Calculated properties

| Compound | Space group | Case | Theory | CBM depth below vacuum [eV] |
|---|---|---|---|---|
| Ba2V2O7 | C2/m | (110) surface, 18.5 Å film | r2SCAN+rVV10 | 2.18 |